Simulation summary

| Compound | Case | Functional | Remark | Position of the 0/-1 defect level above the bixbyite In$_{2}$O$_{3}$ valence band maximum [eV] |
|---|---|---|---|---|
| V_O + N near the interface of a-Al$_{2}$O$_{3}$ on bixbyite In$_{2}$O$_{3}$(001) | at a depth of 1.9 Å in amorphous Al$_{2}$O$_{3}$ from interface 1 | HSE06 | one site in one model; one charge is only metastable; the glass itself may hold the carrier; this method missed its lab check | 3.01 |